Calculated properties

orthorhombic Si2Ti (Fddd), C54 structure, axes b < a < c, in compression along [001], other stresses relaxed
functional: r²SCAN
d(Ti–Si) of the most stretched bond at compressive strain ε_c = 10%: 2.843 Å
d(Ti–Si) of the most stretched bond at compressive strain ε_c = 12%: 2.873 Å
d(Ti–Si) of the most stretched bond at compressive strain ε_c = 14%: 2.912 Å